According to r2SCAN meta-GGA, monoclinic SrGe2O5 in No. 15 has an electronic contribution to the dielectric constant of 3.58, an ionic contribution to the dielectric constant of 8.60, a refractive index of 1.89, an optical anisotropy Δn of 0.052, an optical reflectivity at photon energies below Eg of 0.095 and an electronic polarisability of 10.6 Å³ per formula unit.